- low-density a-InGaZnO4 (ρ = 5.24 g/cm³), O atom (neighbours Ga at 1.84 Å (which has 4 O), Zn at 1.85 Å (3 O), Zn at 1.90 Å (3 O); 2.82 Å from the defect) at an O vacancy (charge 0; the missing O was bonded to 1 In and 3 Zn; nearest metals Zn at 1.8 Å, In at 1.9 Å, Zn at 2.3 Å and Zn at 2.7 Å), spectral broadening 1 eV, measured ZnO peak used as the energy calibration standard: LAK with a full core hole on r2SCAN geometries (remark: such values missed their lab check; a learned potential made the glass) rising-edge energy at 0.25 Mb in the O K-edge absorption spectrum 532.08 eV, E_centroid (O K-edge XAS, 528–548 eV) 538.65 eV, position of the 1st of 4 absorption peaks at the O K edge 534.6 eV, O K-edge NEXAFS peak energy (2nd peak out of 4) 540.7 eV, energy of the 3rd of 4 peaks in the O K-edge XAS spectrum 543.0 eV, location of the 4th of 4 maxima in the O K-edge absorption cross-section 545.4 eV